DFT results

Mo (110), bare, reaction Hf(NMe2)4 → C8H23HfN4* + H* (by C-H scission; Hf(NMe2)4 = tetrakis(dimethylamido)hafnium) at a full inhibitor layer of aniline (bound by aniline → C6H6N* + ½ H2; 2.6 per nm²), 1.54 nm² of surface per supercell
functional: r²SCAN+rVV10
Bader charge on the reacting Mo atom in the transition state: 0.17 e
Bader charge on the reacting C atom in the transition state: 0.60 e
Bader charge on the reacting H atom in the transition state: -0.36 e

W (110), bare, reaction MoO2Cl2 → MoO2Cl* + Cl* at a full inhibitor layer of butanal (bound by butanal → C4H7O* + ½ H2; 4.0 per nm²), 1.48 nm² of surface per supercell
functional: r²SCAN+rVV10
Bader charge on the reacting Mo atom in the transition state: 2.22 e
Bader charge on the reacting Cl atom in the transition state: -0.64 e